TiC (space group P63/mmc) by PET-MAD-S 1.6 (machine-learned potential) => B<sub>0</sub> 230 GPa; vs experiment: TiC (Fm-3m): bulk modulus = 240 GPa
Hf2FeIr3 (space group Cmmm) by PET-OMat-S (machine-learned potential) => B<sub>0</sub> 186 GPa
PdO<sub>2</sub>F<sub>2</sub> (space group P-1, #2) by SevenNet-0+D3(BJ) (machine-learned potential) => B<sub>0</sub> 39 GPa
EuHg<sub>2</sub> (space group P6/mmm, #191) by DFT-PBEsol => B<sub>0</sub> 47 GPa
gallium(III) antimonide (GaSb) (space group Pa-3, #205) by PET-OMAD-S (machine-learned potential) => B<sub>0</sub> 47 GPa; vs experiment: GaSb (F-43m): bulk modulus = 56.5 GPa
HgZn<sub>2</sub>Te<sub>3</sub> (space group Imm2, #44) by Stillinger-Weber (force field) => B<sub>0</sub> 48 GPa
CaGa<sub>2</sub>Se<sub>2</sub>Te<sub>2</sub> (space group Cccm, #66) by DFT-HSE06 => B<sub>0</sub> 31 GPa
BaCdCu<sub>4</sub>O<sub>6</sub> (space group Pmm2, #25) by SevenNet-0 (machine-learned potential) => B<sub>0</sub> 70 GPa
MnCo (space group Cmmm, #65) by DFT-PBEsol (remark: not the ground state; doubtful) => B<sub>0</sub> 183 GPa
ZrRhAl<sub>5</sub> (space group P4/mmm, #123) by PET-OMAD-S (machine-learned potential) => B<sub>0</sub> 110 GPa
Rh<sub>2</sub>Ni (space group P-3m1, #164) by PET-OMat-S (machine-learned potential) => B<sub>0</sub> 223 GPa
InGa2NSb2 (space group Cm) by PET-OMat-S (machine-learned potential) => B<sub>0</sub> 55 GPa